DFT results

a free-standing (001) film of 8 cation layers cut from monoclinic (P21/c) HfO2, with 2 H2O taken up on each face per 26 Å² cell | LDA on r2SCAN+rVV10 geometries (remark: not checked against measurements) | relative energy (references: bulk monoclinic P21/c and free H2O, 0 K): -83.2 meV per cation